| crystal | symmetry | theory | average volume per atom [Å^3/atom] |
|---|---|---|---|
| Ba3MgNb32O56 | P1 | DFT (r2SCAN) | 12.5 |